Simulation summary

* trigonal Ge1 P2 Pb1 (#156), (0001)-plane biaxial strain: -3.6%: PET-OMat-S+D3(BJ) (machine-learned potential) volume per atom 25.1 A^3/atom
* Al2SeS, sheet, +2% biaxial strain in its plane: LDA frequency of the lowest Γ-point optical mode (negative values denote imaginary frequencies) 71.63 cm⁻¹
* SnVS2Te2 (P-6m2): PBE+D3(BJ) calculated density 6.005 g/cc, mean nearest-neighbour (NN) spacing 2.659 Å, lattice parameter a 3.576 Å, unit-cell parameter c 12.21 Å, ⟨dNN⟩ (Sn site, 6-fold coordination) 2.630 Å
* tetragonal Al3 Ni1 Ru4 Ti2 (#99): PET-OMat-S (machine-learned potential) volume per atom 13.8 A^3/atom
* tetragonal Br6 Cs2 In1 Li1 (#123), P4/mmm configuration, 33% heteroatomic pairs: PBE volume per atom 35.8 A^3/atom
* rhombohedral Br1 K1 O3 (#160), uniaxially strained by +1.6% along [1-100]: PBE (remark: without LO-TO splitting) highest Γ-point phonon frequency 758 cm⁻¹
* trigonal S1 Se1 Te1 Zn3 (#156), ε_biax = +3% in the (11-20) plane, all other strains zero: PBE direction-averaged in-plane stress σip (positive for tension) 3.417 GPa
* ZnSO4 (F-43m): PET-OMat-S (machine-learned potential) frequency of the lowest Γ-point optical mode (negative values denote imaginary frequencies) -123.3 cm⁻¹
* tetragonal Al1 N2 Y1 (#115): MS2 me* 0.28 m₀
* orthorhombic Cs2Te (dicesium telluride) (#62): r²SCAN+rVV10 calculated VBM–CBM gap 2.32 eV; vs measured: band gap 3.3 eV
* NiAs-type molybdenum mononitride (#194): PBEsol electronic DOS in a window of about ±0.2 eV centered on the Fermi energy 0.796 states/eV per atom
* hexagonal Au1 O2 Sc1 (#194), (0001)-plane biaxial strain: +3%: RPBE direction-averaged hole mass mh (harmonic mean) 0.705 m₀
* monoclinic In1 N6 Sc2 Y3 (#10), uniaxially strained by +0.75% along [100]: PBEsol volume per atom 13.1 A^3/atom
* rock-salt caesium hydride: HSE06 calculated lowest direct band-gap energy E_dir 2.800 eV; vs measured: band gap 4.4 eV (at zero pressure)
* rhombohedral NaBiS2 (sodium bismuth disulfide) (#166), +3% [11-20] uniaxial strain, lateral dimensions fixed: PET-MAD-S 1.6 (machine-learned potential) E_strained − E_unstrained 5.758 meV/atom, uniaxial stress (tension positive) 2.509 GPa
* rhombohedral F1 Fe1 O3 Zn2 (#167): PBE+U volume per atom 19.4 A^3/atom